First-principles data

formula & system & functional & remark & ⁷¹Ga quadrupolar coupling constant C_Q [MHz] \\
\hline
amorphous gallium-zinc oxide (5:1 Ga:Zn) & Ga atom (bonded to 4 O; 3.81 Å from the defect) at interstitial H (charge -1; as H on metal; nearest metals Ga at 1.5 Å, Zn at 2.1 Å, Ga at 2.5 Å, Ga at 2.8 Å and Ga at 2.9 Å) & HSE06 on r2SCAN geometries & such values missed their lab check; a learned potential made the glass; usually not the lowest form at this charge; the sign means little, as η is near 1 & 21.1 \\